{"compound": "tetragonal ThCu2Sn2", "space_group": "P4/nmm, no. 129", "method": "r²SCAN", "crystallographic density Dx [g/cm^3]": 9.54, "energy relative to the most stable decomposition products [meV/atom]": 12, "cohesive energy [eV atom⁻¹]": 4.42, "DOS(EF) [per eV per atom]": 0.22}
{"compound": "CrP2O7", "space_group": "P21", "method": "r2SCAN+U", "volume per atom [Å^3/atom]": 12.4}
{"compound": "tetragonal LaCoSb2", "space_group": "P4/nmm, no. 129", "method": "r²SCAN", "middle principal plasma frequency normalised by the highest": 0.98, "solar-weighted absorptance of a planar surface [%]": 45, "visible light transmittance of a film 200 nm thick [%]": 0.00, "−ε′/ε″ (555 nm)": 0.00, "optical reflectance for 555 nm light [%]": 45, "555 nm reflectivity contrast between light polarizations [points]": 9}
{"compound": "mitrofanovite Pt3Te4", "space_group": "R-3m, no. 166", "method": "r2SCAN+D4, from the optical spectrum", "free-carrier plasma frequency ωp [eV]": 4.41}
{"compound": "tetragonal Na2HgGeTe4", "space_group": "I-42m, no. 121", "method": "HSE06", "ΔHf [eV atom⁻¹]": -0.50}
{"compound": "cubic Fe3Ir", "space_group": "Fm-3m, no. 225", "method": "r²SCAN", "largest local moment [μ_B]": 3.08, "magnetization [T]": 2.20, "magnitude of the spin polarisation of the Fermi-level density of states [%]": 18, "energy of the lowest non-ferromagnetic order relative to the ferromagnetic state [meV per magnetic atom]": 177}
{"compound": "tetragonal Ta3Te2", "space_group": "I4/mmm, no. 139", "method": "r2SCAN+rVV10", "bulk modulus K [GPa]": 69}
{"compound": "CaCu3Ga2", "space_group": "Cmmm", "method": "r²SCAN", "volume per atom [Å^3/atom]": 15.8}
{"compound": "cubic CaBe13", "space_group": "Fm-3c, no. 226", "method": "r²SCAN", "magnetization M [μB per atom]": 0.00}
{"compound": "hexagonal Sc3Co2In4 (11-21) surface", "space_group": "P-6, no. 174", "method": "r²SCAN", "E_surf [J/m2]": 1.23}
{"compound": "Sc2AlSi", "space_group": "Amm2", "method": "r²SCAN", "volume per atom [Å^3/atom]": 19.6}
{"compound": "orthorhombic Pr2GeAs", "space_group": "Cmcm, no. 63", "method": "phonons alone in r2SCAN, at 300 K", "r2SCAN electron mean free path at 300 K, including any spin-orbit correction [nm]": 6.2, "ρph(300 K) from r2SCAN with any SOC correction [micro-ohm cm]": 68.53}